Formula & Symmetry & Case & Functional & Remark & Result \\
\hline
CdTe & F-43m & in tension along [111], other stresses relaxed & RPBE & - & σ$_{true}$ (tension, ε = 13.8%) 4.07 GPa; σ$_{true}$ (tension, ε = 15%) 3.78 GPa \\
Al$_{2}$O$_{3}$ & R$\bar{3}$c, #167 & corundum structure, uniaxial strain perpendicular to (10$\bar{1}$0), in-plane lattice parameters fixed & r2SCAN meta-GGA & - & σ$_{true}$ (tension, ε = 15%) 37.8 GPa; σ$_{true}$ (tension, ε = 18%) 33.6 GPa \\
Si & Fd$\bar{3}$m, #227 & ordered alloy with As substituting for 1 of 32 Si atoms, cell formula Si$_{31}$As, SG I$\bar{4}$3m, charge 0, tensile axis [111], other σ$_{ij}$ = 0 & RPBE & - & σ$_{true}$ (tension, ε = 15%) 15.9 GPa; σ$_{true}$ (tension, ε = 17.5%) 16.1 GPa; σ$_{true}$ (tension, ε = 18.8%) 16.0 GPa; σ$_{true}$ (tension, ε = 20%) 14.5 GPa \\
GaAs & F$\bar{4}$3m, #216 & [100] tensile test at a constant confining pressure of 8 GPa, other stresses relaxed, stress and strain measured from the hydrostatically compressed state & DFT (PBEsol) & - & σ$_{true}$ (tension, ε = 15%) 15.0 GPa; σ$_{true}$ (tension, ε = 17.5%) 17.3 GPa; σ$_{true}$ (tension, ε = 20%) 19.1 GPa; σ$_{true}$ (tension, ε = 22.5%) 20.4 GPa; σ$_{true}$ (tension, ε = 25%) 21.4 GPa \\
MoSi$_{2}$ & I4/mmm, #139 & C11b, tension ∥ [100] plus a constant hydrostatic stress σ$_{h}$ = 2 GPa (tensile), other σ$_{ij}$ relaxed, σ and ε referenced to the state under σ$_{h}$ alone & RPBE & past the first instability in r2SCAN & σ$_{true}$ (tension, ε = 15%) 33.2 GPa; σ$_{true}$ (tension, ε = 16.2%) 33.0 GPa; σ$_{true}$ (tension, ε = 17.5%) 31.3 GPa \\
TiN & Fm$\bar{3}$m, #225 & tensile axis ∥ [211], all other σ$_{ij}$ = 0 & DFT (PBEsol) & - & σ$_{true}$ (tension, ε = 15%) 43.0 GPa; σ$_{true}$ (tension, ε = 16.2%) 43.4 GPa; σ$_{true}$ (tension, ε = 17.5%) 43.0 GPa; σ$_{true}$ (tension, ε = 18.8%) 42.4 GPa; σ$_{true}$ (tension, ε = 20%) 41.2 GPa \\
GaN & P6$_{3}$mc, #186 & B4 structure, tensile axis ∥ [2$\bar{1}$$\bar{1}$0], uniaxial stress state & DFT (PBEsol) & - & σ$_{true}$ (tension, ε = 26.2%) 36.2 GPa; σ$_{true}$ (tension, ε = 26.9%) 35.8 GPa; σ$_{true}$ (tension, ε = 27.5%) 35.0 GPa \\
BN & F$\bar{4}$3m, #216 & tensile axis ∥ [110], all other σ$_{ij}$ = 0 & DFT (PBEsol) & - & σ$_{true}$ (tension, ε = 1%) 8.68 GPa; σ$_{true}$ (tension, ε = 2.5%) 20.8 GPa; σ$_{true}$ (tension, ε = 5%) 38.4 GPa; σ$_{true}$ (tension, ε = 7.5%) 52.9 GPa; σ$_{true}$ (tension, ε = 10%) 64.7 GPa; σ$_{true}$ (tension, ε = 12.5%) 74.0 GPa \\
LiNbO$_{3}$ & R3c, #161 & LiNbO$_{3}$-type, uniaxial tension along [10$\bar{1}$$\bar{1}$], other stress components relaxed & DFT (PBEsol) & - & σ$_{true}$ (tension, ε = 1%) 1.49 GPa; σ$_{true}$ (tension, ε = 2.5%) 3.45 GPa; σ$_{true}$ (tension, ε = 5%) 5.97 GPa; σ$_{true}$ (tension, ε = 7.5%) 7.42 GPa; σ$_{true}$ (tension, ε = 8.8%) 7.59 GPa; σ$_{true}$ (tension, ε = 10%) 7.46 GPa \\
In & I4/mmm, #139 & body-centred tetragonal structure, in tension along [100], other stresses relaxed & r2SCAN meta-GGA & in r2SCAN the structure is unstable, or nearly so, even before it's strained; so low a stress is rough, and there may be a later peak & σ$_{true}$ (tension, ε = 1%) 0.20 GPa; σ$_{true}$ (tension, ε = 1.75%) 0.27 GPa; σ$_{true}$ (tension, ε = 2.1%) 0.29 GPa; σ$_{true}$ (tension, ε = 2.5%) 0.30 GPa \\
Rh & Fm$\bar{3}$m, #225 & tensile axis [100], superimposed isotropic tension held at 2 GPa, remaining stresses relaxed, with the hydrostatically expanded crystal as the stress and strain reference & RPBE & - & σ$_{true}$ (tension, ε = 1%) 2.77 GPa; σ$_{true}$ (tension, ε = 2.5%) 6.78 GPa; σ$_{true}$ (tension, ε = 5%) 12.9 GPa; σ$_{true}$ (tension, ε = 7.5%) 18.2 GPa; σ$_{true}$ (tension, ε = 10%) 22.5 GPa \\
Ta & Im-3m & in tension along [100], other stresses relaxed & DFT (PBEsol) & - & σ$_{true}$ (tension, ε = 1%) 1.57 GPa; σ$_{true}$ (tension, ε = 2.5%) 3.88 GPa; σ$_{true}$ (tension, ε = 5%) 7.25 GPa; σ$_{true}$ (tension, ε = 7.5%) 9.82 GPa; σ$_{true}$ (tension, ε = 10%) 12.2 GPa; σ$_{true}$ (tension, ε = 12.5%) 13.9 GPa \\
Pd$_{2}$Al$_{3}$ & P$\bar{3}$m1, #164 & D513 structure, in tension along [0001], other stresses relaxed & DFT (PBEsol) & - & σ$_{true}$ (tension, ε = 15%) 15.7 GPa; σ$_{true}$ (tension, ε = 17.5%) 16.0 GPa; σ$_{true}$ (tension, ε = 20%) 15.9 GPa; σ$_{true}$ (tension, ε = 22.5%) 15.0 GPa \\
AlN & P6$_{3}$mc, #186 & ordered alloy with Mn substituting for 1 of 8 Al atoms, B4 parent lattice, cell formula Al$_{7}$MnN$_{8}$, cell symmetry P3m1, total charge 0, tensile axis [0001], uniaxial stress conditions & r2SCAN meta-GGA & - & σ$_{true}$ (tension, ε = 15%) 38.5 GPa; σ$_{true}$ (tension, ε = 16.2%) 39.3 GPa; σ$_{true}$ (tension, ε = 16.7%) 39.2 GPa; σ$_{true}$ (tension, ε = 17.5%) 38.6 GPa \\
IrO2 & P42/mnm & rutile-type structure, in tension along [100], other stresses relaxed & r2SCAN meta-GGA & run without spin, though a magnetic state lies lower at the highest stress & σ$_{true}$ (tension, ε = 15%) 24.7 GPa; σ$_{true}$ (tension, ε = 17.5%) 30.4 GPa; σ$_{true}$ (tension, ε = 20%) 36.5 GPa; σ$_{true}$ (tension, ε = 22.5%) 42.1 GPa; σ$_{true}$ (tension, ε = 25%) 47.4 GPa; σ$_{true}$ (tension, ε = 27.5%) 51.3 GPa \\
Mo & Im$\bar{3}$m, #229 & tensile axis ∥ [211], all other σ$_{ij}$ = 0 & r2SCAN meta-GGA & - & σ$_{true}$ (tension, ε = 15%) 25.7 GPa; σ$_{true}$ (tension, ε = 17.5%) 27.5 GPa; σ$_{true}$ (tension, ε = 20%) 28.2 GPa; σ$_{true}$ (tension, ε = 21.2%) 28.0 GPa; σ$_{true}$ (tension, ε = 22.5%) 25.5 GPa \\